DFT results

HfIn2 (I41/amd), (001) surface, 6.7 Å film by MS-B86bl (remark: doubtful: it includes the strain energy of another functional's geometry) → surface energy 1.22 J/m2
RhNi5In3Sn3 (Pmm2), neutral vacancy on the In sublattice (next to 3 In and 6 Ni), 24-atom host supercell by HSE → density of states within about 0.4 eV of the Fermi level 0.390 states/eV per atom